DFT results

[LAK on r2SCAN geometries] amorphous phase of InGaZnO4 (270 K/ps quench), O atom (bonded to 1 In and 2 Ga at 1.84 to 2.09 Å), undefected host, quenched structure no. 5 (remark: such values missed their lab check; a learned potential made the glass): C_Q(¹⁷O) = 5.03 MHz